Task: estimate the r²SCAN result for the Fe$_\text{Hf}$ defect in monoclinic hafnium zirconate (Pc) (ordered phase of the alloy, minimum-energy defect configuration at each q) (remark: the supercell may bias an open shell's anisotropy; not checked against measurements).
Answer: biaxial strain coefficient of the formation energy ((001) plane, tensile strain positive) in charge state -2, Fermi energy at the valence-band maximum -30 meV/% and linear coefficient of E$_f$(ε) for uniaxial stress in the [100] direction, ε > 0 in tension, charge state -2, ε$_F$ at the VBM 32 meV/%

Q: What does DD-r2SCAN give for Hg on In's site in bixbyite In2O3 (Ia-3) (in its lowest form at each charge) (remark: the supercell may bias an open shell's anisotropy; not checked against measurements)?
A: The min. slope of formation energy vs. (001) biaxial tensile strain across orientational variants of the defect, charge 0 is -66 meV/%, the largest (most positive or least negative) strain derivative of the formation energy among defect orientations, (001) biaxial tension, q = 0 is -35 meV/%, the strain sensitivity of the defect formation energy under [110] uniaxial tensile stress, signed minimum over orientations (q = 0) is -39 meV/% and the strain derivative of the defect formation energy for uniaxial stress along [110] (tensile strain positive), charge state 0, maximum over defect orientations is 14 meV/%.

Task: estimate the r²SCAN result for the Co$_\text{i}$ defect in monoclinic hafnium(IV) oxide (lowest formation energy configuration for each q) (remark: the supercell may bias an open shell's anisotropy; not checked against measurements).
Answer: biaxial strain coefficient of the formation energy ((001) plane, tensile strain positive) in charge state +1, Fermi energy at the valence-band maximum -78 meV/% and linear coefficient of E$_f$(ε) for uniaxial stress in the [100] direction, ε > 0 in tension, charge state +1, ε$_F$ at the VBM -28 meV/%

Q: What does DD-r2SCAN give for V$_\text{O}$–V$_\text{O}$ in cubic yttrium sesquioxide (lowest formation energy configuration for each q) (remark: the supercell may bias an open shell's anisotropy; not checked against measurements)?
A: The minimum dE_f/dε over defect orientations for biaxial tensile strain in the (001) plane, q = +1, E$_F$ at the VBM is -32 meV/%, the maximum dE_f/dε over defect orientations for biaxial tensile strain in the (001) plane, q = +1, E$_F$ at the VBM is 6 meV/%, the strain derivative of the defect formation energy for uniaxial stress along [110] (tensile strain positive), charge state +1, E$_F$ at the VBM, minimum over defect orientations is -20 meV/% and the upper limit over orientations of the formation energy vs. tensile strain slope, uniaxial stress along [110], charge +1, Fermi energy at the valence band edge is 25 meV/%.

Q: What does r²SCAN give for N$_\text{O}$–Sn$_\text{In}$ in monoclinic indium gallium zinc oxide (P2/m) (ordered cation arrangement, most stable geometry at each charge q) (remark: the pair may not be bound; the supercell may bias an open shell's anisotropy; not checked against measurements)?
A: The biaxial strain coefficient of the formation energy ((001) plane, tensile strain positive) in charge state +1, Fermi energy at the valence-band maximum is 89 meV/% and the linear coefficient of E$_f$(ε) for uniaxial stress in the [100] direction, ε > 0 in tension, charge state +1, ε$_F$ at the VBM is 13 meV/%.

Q: What does HSE06 give for N$_\text{O}$–V$_\text{Ga}$ in beta-gallium sesquioxide (C2/m) (lowest formation energy configuration for each q) (remark: not checked against measurements)?
A: The biaxial strain coefficient of the formation energy ((001) plane, tensile strain positive) in charge state +4, Fermi energy at the valence-band maximum is -39 meV/% and the linear coefficient of E$_f$(ε) for uniaxial stress in the [100] direction, ε > 0 in tension, charge state +4, ε$_F$ at the VBM is -36 meV/%.

Task: estimate the HSE06 result for B$_\text{Si}$–B$_\text{Si}$ in β-trisilicon tetranitride (lowest formation energy configuration for each q) (remark: the supercell may bias an open shell's anisotropy; not checked against measurements).
Answer: biaxial strain coefficient of the formation energy ((001) plane, tensile strain positive) in charge state -1, Fermi energy at the valence-band maximum 290 meV/%, strain derivative of the defect formation energy for uniaxial stress along [100] (tensile strain positive), charge state -1, E$_F$ at the VBM, minimum over defect orientations 76 meV/% and upper limit over orientations of the formation energy vs. tensile strain slope, uniaxial stress along [100], charge -1, Fermi energy at the valence band edge 94 meV/%

Q: What does HSE06 give for the Mn$_\text{Zr}$ defect in monoclinic zirconium(IV) oxide (lowest formation energy configuration for each q) (remark: the supercell may bias an open shell's anisotropy; not checked against measurements)?
A: The biaxial strain coefficient of the formation energy ((001) plane, tensile strain positive) in charge state -2, Fermi energy at the valence-band maximum is -129 meV/% and the linear coefficient of E$_f$(ε) for uniaxial stress in the [100] direction, ε > 0 in tension, charge state -2, ε$_F$ at the VBM is -87 meV/%.

Task: estimate the r²SCAN result for interstitial Cu in α-quartz SiO2 (P3221) (in its lowest form at each charge) (remark: the supercell may bias an open shell's anisotropy; not checked against measurements).
Answer: biaxial strain coefficient of the formation energy ((001) plane, tensile strain positive) in charge state +2, Fermi energy at the valence-band maximum -21 meV/%, strain derivative of the defect formation energy for uniaxial stress along [100] (tensile strain positive), charge state +2, E$_F$ at the VBM, minimum over defect orientations -28 meV/% and upper limit over orientations of the formation energy vs. tensile strain slope, uniaxial stress along [100], charge +2, Fermi energy at the valence band edge 24 meV/%

Task: estimate the DD-r2SCAN result for Si$_\text{Ge}$–V$_\text{Ge}$ in rutile germanium(IV) oxide (P4$_2$/mnm) (lowest formation energy configuration for each q) (remark: the supercell may bias an open shell's anisotropy; not checked against measurements).
Answer: biaxial strain coefficient of the formation energy ((001) plane, tensile strain positive) in charge state -3, Fermi energy at the valence-band maximum -194 meV/%, strain derivative of the defect formation energy for uniaxial stress along [100] (tensile strain positive), charge state -3, E$_F$ at the VBM, minimum over defect orientations -62 meV/% and upper limit over orientations of the formation energy vs. tensile strain slope, uniaxial stress along [100], charge -3, Fermi energy at the valence band edge -40 meV/%

Q: What does DD-r2SCAN give for the F$_\text{O}$ defect in cubic scandium sesquioxide (lowest formation energy configuration for each q) (remark: the supercell may bias an open shell's anisotropy; not checked against measurements)?
A: The min. slope of formation energy vs. (001) biaxial tensile strain across orientational variants of the defect, charge 0 is -57 meV/%, the largest (most positive or least negative) strain derivative of the formation energy among defect orientations, (001) biaxial tension, q = 0 is -43 meV/%, the strain sensitivity of the defect formation energy under [110] uniaxial tensile stress, signed minimum over orientations (q = 0) is -25 meV/% and the strain derivative of the defect formation energy for uniaxial stress along [110] (tensile strain positive), charge state 0, maximum over defect orientations is -8 meV/%.

Task: estimate the DD-r2SCAN result for Co on Si's site in Si2N2O (Cmc21) (in its lowest form at each charge) (remark: the supercell may bias an open shell's anisotropy; not checked against measurements).
Answer: biaxial strain coefficient of the formation energy ((001) plane, tensile strain positive) in charge state -2, Fermi energy at the valence-band maximum -254 meV/% and linear coefficient of E$_f$(ε) for uniaxial stress in the [100] direction, ε > 0 in tension, charge state -2, ε$_F$ at the VBM -142 meV/%

Q: What does HSE06 give for N$_\text{O}$–V$_\text{Al}$ in sapphire (aluminum(III) oxide) (lowest formation energy configuration for each q) (remark: the supercell may bias an open shell's anisotropy; not checked against measurements)?
A: The biaxial strain coefficient of the formation energy ((001) plane, tensile strain positive) in charge state -1, Fermi energy at the valence-band maximum is -206 meV/%, the strain derivative of the defect formation energy for uniaxial stress along [100] (tensile strain positive), charge state -1, E$_F$ at the VBM, minimum over defect orientations is -105 meV/% and the upper limit over orientations of the formation energy vs. tensile strain slope, uniaxial stress along [100], charge -1, Fermi energy at the valence band edge is -13 meV/%.

Task: estimate the DD-r2SCAN result for the N$_\text{O}$ defect in hexagonal lanthanum sesquioxide (lowest formation energy configuration for each q) (remark: the supercell may bias an open shell's anisotropy; not checked against measurements).
Answer: slope of the defect formation energy versus biaxial strain in the (001) plane (tensile positive) for charge state 0 -30 meV/% and slope of defect formation energy vs. axial tensile strain, uniaxial stress in the [100] direction, q = 0 -6 meV/%

Q: What does r²SCAN give for Pd on Mg's site in MgO (Fm-3m) (in its lowest form at each charge) (remark: the supercell may bias an open shell's anisotropy; not checked against measurements)?
A: The minimum dE_f/dε over defect orientations for biaxial tensile strain in the (001) plane, q = +1, E$_F$ at the VBM is -89 meV/%, the maximum dE_f/dε over defect orientations for biaxial tensile strain in the (001) plane, q = +1, E$_F$ at the VBM is 6 meV/%, the strain derivative of the defect formation energy for uniaxial stress along [110] (tensile strain positive), charge state +1, E$_F$ at the VBM, minimum over defect orientations is -42 meV/% and the upper limit over orientations of the formation energy vs. tensile strain slope, uniaxial stress along [110], charge +1, Fermi energy at the valence band edge is 3 meV/%.

Q: What does DD-r2SCAN give for F$_\text{O}$–N$_\text{O}$ in cassiterite (tin(IV) oxide) (lowest formation energy configuration for each q) (remark: the supercell may bias an open shell's anisotropy; not checked against measurements)?
A: The biaxial strain coefficient of the formation energy ((001) plane, tensile strain positive) in charge state +1, Fermi energy at the valence-band maximum is -41 meV/% and the linear coefficient of E$_f$(ε) for uniaxial stress in the [100] direction, ε > 0 in tension, charge state +1, ε$_F$ at the VBM is -8 meV/%.